- CoSeO₃·H₂O (P2₁/c, monoclinic): r2SCAN+U+rVV10 and HSE06 high-frequency dielectric constant 3.14, vibrational part of the static dielectric constant 3.00, index of refraction 1.77, Δn 0.153, electronic zero-frequency reflectivity R(0) 0.078, electronic polarisability 8.56 Å³ per formula unit
- Mg<sub>5</sub>CdS<sub>6</sub> (C2/m): r2SCAN RMS atomic displacement (S, a axis, 298 K) 0.084 Å, √⟨u_b²⟩ of S at 298 K 0.083 Å, rms displacement of S along c at 298 K 0.084 Å
- Ag3NbSe2S2 (Cmm2): r2SCAN+rVV10 F<sub>vib</sub>(50 K) 29 meV per atom, F<sub>vib</sub>(100 K) 23 meV per atom, F<sub>vib</sub>(200 K) -2 meV per atom, F<sub>vib</sub>(298 K) -36 meV per atom, F<sub>vib</sub>(600 K) -186 meV per atom, F<sub>vib</sub>(1000 K) -443 meV per atom
- La<sub>3</sub>MoO<sub>7</sub> (P2<sub>1</sub>2<sub>1</sub>2<sub>1</sub>), at 300 K: r2SCAN+U κ<sub>L</sub> along a in a single 100 nm grain 1.2 W/mK, grain-interior phonon thermal conductivity parallel to b at 100 nm grain size 2.0 W/mK, phonon thermal conductivity in the c direction inside one 100 nm grain 1.5 W/mK
- BaSr2Sb2 (P-3m1): r2SCAN+rVV10 root-mean-square displacement of Ba along one axis at 298 K 0.131 Å, root-mean-square displacement of Sr along one axis at 298 K 0.132 Å, root-mean-square displacement of Sb along one axis at 298 K 0.124 Å
- GeSi<sub>7</sub> (P-43m), positive charge carriers (holes): HSE06+SOC thermoelectric power at 600 K and a carrier density of 1e+18 cm⁻³ 593 μV K⁻¹, thermoelectric power at 600 K and a carrier density of 1e+19 cm⁻³ 396 μV K⁻¹, thermoelectric power at 600 K and a carrier density of 1e+20 cm⁻³ 210 μV K⁻¹, thermoelectric power at 600 K and a carrier density of 1e+21 cm⁻³ 67 μV K⁻¹
- Cu<sub>2</sub>InGaS<sub>4</sub> (I-4): r2SCAN (remark: signs depend on the cell's orientation) piezoelectric strain tensor component d<sub>14</sub> -4.0 pC/N, piezoelectric strain tensor component d<sub>15</sub> -0.1 pC/N, piezoelectric strain tensor component d<sub>31</sub> -0.6 pC/N, piezoelectric strain tensor component d<sub>36</sub> -4.9 pC/N
- xenotime holmium phosphate, conduction-band electrons: HSE06 thermoelectric power at room temperature and a carrier density of 1e+18 cm⁻³ -649 μV K⁻¹, thermoelectric power at room temperature and a carrier density of 1e+19 cm⁻³ -452 μV K⁻¹, thermoelectric power at room temperature and a carrier density of 1e+20 cm⁻³ -264 μV K⁻¹, thermoelectric power at room temperature and a carrier density of 1e+21 cm⁻³ -103 μV K⁻¹
- Mg2Mn3O8 (C2/m), at 600 K: r2SCAN+U lattice thermal conductivity κ<sub>L</sub> 8.3 W/mK, lattice thermal conductivity without isotope scattering 8.4 W/mK, phonon thermal conductivity for a grain size of 100 nm 6.3 W/mK, lattice heat diffusivity 2.2 mm²/s, volumetric heat capacity at constant volume 3.71 MJ/(m³ K), heat-capacity-weighted mean anharmonic linewidth relative to frequency (%) 2.4
- α-lithium amide (I-4): r2SCAN (remark: signs depend on the cell's orientation) 63 component of the linear electro-optic tensor r 0.80 pm/V, 41 component of the linear electro-optic tensor r 0.36 pm/V, 51 component of the linear electro-optic tensor r -0.25 pm/V, 13 component of the linear electro-optic tensor r 0.23 pm/V
- Bi<sub>3</sub>ScSe<sub>6</sub> (P2<sub>1</sub>/m): r2SCAN+SOC (remark: The undoped crystal's own electrons and holes change the coefficient by 10 μV/K or more up to 10¹⁹ per cm³ at 600 K and up to 10²⁰ at 900 K, and the second set's often at heavier doping and lower temperature too. Those values, of which some even have their sign reversed, hang on the gap, and on giving electrons and holes the same relaxation time. r2SCAN usually makes a gap too narrow. HSE06 gives these bands a gap of 0.56 eV) intrinsic carrier density at room temperature 1.7e+16 cm^-3, intrinsic carrier density at 600 K 2.1e+18 cm^-3, intrinsic carrier density at 900 K 1.4e+19 cm^-3
- HgZnS<sub>2</sub> (P-4m2), conduction-band electrons: HSE06+SOC thermoelectric power at 600 K and a carrier density of 1e+18 cm⁻³ -338 μV K⁻¹, thermoelectric power at 600 K and a carrier density of 1e+19 cm⁻³ -158 μV K⁻¹, thermoelectric power at 600 K and a carrier density of 1e+20 cm⁻³ -49 μV K⁻¹